Simulation summary

Ti3AlC(001)/m-HfO2(001)/Ti3AlC(001) MIM structure, added Y atom (bonded to 6 O at 2.16 to 2.46 Å and 1 Al at 3.41 Å; 2.9 Å into the monoclinic HfO2(001) from the electrode's outer plane) at Y on Hf's site (2.9 Å into the monoclinic HfO2(001) from the electrode's outer plane) in a stack / PBEsol ΔSCF on r2SCAN geometries (remark: atoms' shifts narrowly missed their lab check; one small model of the interface; the stack's own moments are left out; a final state screened by an electron from the metal, up to 1 eV under the poorly screened one; the oxide's binding energies are probably too high) / Y 3d core-level shift relative to the free YF3 molecule (solid BE from E_F, molecular BE from E_vac) -8.35 eV